DFT results

- hafnium zirconate (HfZrO4) in No. 7, lanthanum-hydrogen pair (La_Hf–H_i), defect with net charge 0 in the polar orthorhombic polymorph, (001) planes occupied alternately by hafnium and zirconium: DFT-r2SCAN (remark: such values missed their lab check) initial-state chemical shift of the oxygen 1s binding energy for one atom 3.1 Å from the centre of the defect, referenced to the perfect lattice -0.04 eV, initial-state chemical shift of the oxygen 1s binding energy for one atom 3.2 Å from the centre of the defect, referenced to the perfect lattice -0.04 eV, initial-state O 1s core-level binding energy shift relative to the pristine crystal, averaged over 2 atoms at 3.5 Å from the defect center (lower value of 2 inequivalent site types at that distance) -0.15 eV, initial-state chemical shift of the oxygen 1s binding energy, referenced to the perfect lattice, for the atom with the higher value of 2 distinct kinds lying 3.5 Å from the centre of the defect -0.02 eV, initial-state chemical shift of the oxygen 1s binding energy for one atom 4.7 Å from the centre of the defect, referenced to the perfect lattice 0.19 eV, initial-state chemical shift of the oxygen 1s binding energy for one atom 4.9 Å from the centre of the defect, referenced to the perfect lattice 0.20 eV
- 4H-carborundum, substitutional fluorine impurity at the carbon site neighboring a substitutional vanadium impurity at the silicon site, 4H polytype, charge +3, spin 1/2, on the quasi-cubic site of C and the quasi-cubic site of Si, about C1 symmetry, nucleus: V with 4 C at 1.89 to 2.18 Å and 3 Si at 2.56 to 2.62 Å, part of the defect and with the most spin: DD-PBE0 on HSE06 geometries atomic spin population (Voronoi partitioning) 0.932 electrons
- SiH3CH3(a) → SiH2CH3(a) + H(a) on Si-terminated NbSi2(10-12) predosed to a coverage of 9.1 Cl atoms/nm², simulation cell of 1.53 nm² in the surface plane: optB88-vdW//rev-vdW-DF2 (remark: the same calculation in rev-vdW-DF2 missed its lab check on clean surfaces' barriers; the surface itself rearranges; an adsorbed state may be short-lived; the layer has a lower arrangement that the search missed; the layer rearranges into a higher form than its reference, and a lower one may exist; the search may have missed a lower arrangement of the layer; may include a further rebuilding of the surface; the barrier may be far too high, as the top wasn't joined to the reactant; getting through the layer probably has a higher barrier; no saddle, as the path falls straight to the products) ΔE_max of the proposed path vs. adsorbed reactant 0.75 eV
- clean Cu(111) surface, one impact of a neutral 25 eV Xe atom, at normal incidence, lateral offsets 0.71 Å and 1.90 Å from two Cu atoms at the top, surface at 0 K: r2SCAN molecular dynamics (remark: one trajectory, not a mean) Xe projectile depth at deepest penetration (from the topmost host atom, positive downward) -0.43 Å, minimum projectile–Cu separation during the impact 1.76 Å, maximum Cu recoil energy in the slab 11.00 eV
- monoclinic (P21/c) ZrO2 with C on 3.12% of the anion sites and compensating vacancies on 3.12% of the O sites, stress-free, Zr32C2O60 cell: DFT (LDA) (remark: not checked against measurements) shortest lattice parameter of the pseudocubic cell 5.113 Å, pseudocubic lattice parameter b_pc, with a_pc ≤ b_pc ≤ c_pc 5.168 Å, longest pseudocubic axis 5.281 Å
- clean Si(100)-p(2×2) asymmetric-dimer surface after addition of 16.9 F/nm², one impact of a neutral 25 eV Ar atom, normal impact, aimed 0.1 Å from the top Si atom, perpendicular distances of the path 1.43 Å to F 0.7 Å above the top and 1.53 Å to F 0.7 Å above the top, slab temperature 0 K, depth zero at the host's highest atom, positive into the slab, negative above: r2SCAN molecular dynamics (remark: the total energy wasn't well conserved; one trajectory, not a mean) total kinetic energy of the slab atoms after 81.4 fs 8.36 eV, total kinetic energy of the slab atoms after 111.3 fs 7.81 eV, total kinetic energy of the slab atoms after 152.5 fs 7.86 eV, total kinetic energy of the slab atoms after 527.3 fs 5.05 eV
- amorphous In-Ga mixed oxide with a molar In-to-Ga ratio of 2:1, Ga atom (bonded to 5 O; 3.74 Å from the defect) at an O vacancy (charge +2; the missing O was bonded to 2 In and 2 Ga; nearest metals In at 2.1 Å, Ga at 2.2 Å, In at 2.2 Å, Ga at 2.5 Å and Ga at 3.7 Å): DFT-r2SCAN (remark: such values missed their lab check; a learned potential made the glass) ⁷¹Ga C_Q 11.1 MHz, EFG asymmetry parameter η 0.46
- As3≡Ga• dangling bond near the Al2O3/In0.5Ga0.5As(110) interface, 1.2 Å into the In0.5Ga0.5As from interface 1, the upper (110) face of In0.5Ga0.5As against Al2O3, total charge -1, reaction: Ga-H + H in a bond of the channel → bare Ga + H2: HISS (remark: one path at one site in one model; the atom ends bonded to another, not bare; the bonds that change differ from those named; not checked against measurements) reverse barrier 1.07 eV, reaction energy -0.02 eV
- amorphous AlOF, ligand transfer F* + Al(C2H5)3 → C2H5* + AlF(C2H5)2, which hands C2H5 to a top Al atom (originally bonded to 4 F and 2 O), 1.39 nm² cell: HSE06-D3(BJ)//r2SCAN+rVV10 (remark: r2SCAN+rVV10 missed its lab check on barriers; a higher saddle may lie on the way; a lower path may exist; one site of one small amorphous model; the saddle may be that of another motion; the starting site has a lower form) activation barrier relative to the adsorbed state 1.34 eV, transition state energy with respect to the separated reactants -0.07 eV, reverse barrier height referenced to the adsorbed products 1.35 eV
- aqueous reaction C6H5F3Si (SMILES F[Si](F)(F)c1ccccc1) + H2O → SiF3(OH) + C6H6 (SMILES c1ccccc1), un-ionized molecules at 1 M in pure water, without explicit solvation: ωB97M-V/SMD//B3LYP-D4 (remark: checked against only a few measurements) ΔG of reaction (25 °C) -100.3 kJ/mol, electronic reaction energy -87.2 kJ/mol
- diffusion of the pair of substitutional S and a vacancy on Al sites along the coincidence interface of Al3Sc(111) with Si-terminated 3C-SiC(111), coincidence-site match of 4:13 surface cells, θ = 13.9°, SiC strain 4.1%, 4.1%: DFT-r2SCAN (remark: this method missed its lab check; an idealized interface) segregation energy relative to the same defect in bulk Al3Sc (negative = favourable) -2.28 eV
- Si0.5Ge0.5(100)-(2×1) with the single dangling bond of every dimer atom passivated by H, band of the wag of CH2 bonded to C and N (3 modes per cell) at the reacting site after the step Si-H* + Hf(NEtMe)4 → Si-Hf(NEtMe)3* + HNEtMe, lateral cell size 1.2 nm²: rev-vdW-DF2 (remark: one random arrangement of the alloy; the product may have lower forms) intensity-weighted band center in the harmonic approximation 1326 cm^-1